formula  symmetry  method  result
Mg3 Rh4 Sn1  P4/mmm  DFT (r2SCAN)  ρλ along the worst axis 14.1 ×10⁻¹⁶ Ω m²
Al1 In1 La1 Zn2  I-4m2  DFT (r2SCAN)  ρλ along the worst axis 29.9 ×10⁻¹⁶ Ω m²
La2 Mg17 Ru4  I-42m  DFT (r2SCAN)  ρλ along the worst axis 33.4 ×10⁻¹⁶ Ω m²
Al1 Nb1 Pt1  P6_3/mmc  DFT (r2SCAN)  ρλ along the worst axis 14.9 ×10⁻¹⁶ Ω m²
Mo5 Zr1  C2/m  DFT (r2SCAN)  ρλ along the worst axis 11.8 ×10⁻¹⁶ Ω m²
Al4 Ga2 Sr3  P-6m2  DFT (r2SCAN)  ρλ along the worst axis 133 ×10⁻¹⁶ Ω m²; degree of spin polarization of the current 16 %
Ba3 Cu2 Sn4  C2/m  DFT (r2SCAN)  ρλ along the worst axis 70.7 ×10⁻¹⁶ Ω m²
Fe1 In2 La6  P-62m  DFT (r2SCAN)  ρλ along the worst axis 78.3 ×10⁻¹⁶ Ω m²
Ca1 Co1 La2 Sn1  P4/mmm  DFT (r2SCAN)  ρλ along the worst axis 62.3 ×10⁻¹⁶ Ω m²
CeMg2Si2-type BaPd2As2  -  DFT (r2SCAN)  ρλ along the worst axis 39.4 ×10⁻¹⁶ Ω m²
Ba1 Mg2 Sn2  I4/mmm  DFT (r2SCAN)  ρλ along the worst axis 64.1 ×10⁻¹⁶ Ω m²
Ca2 Cu2 Zn3  C2/m  DFT (r2SCAN)  ρλ along the worst axis 18.1 ×10⁻¹⁶ Ω m²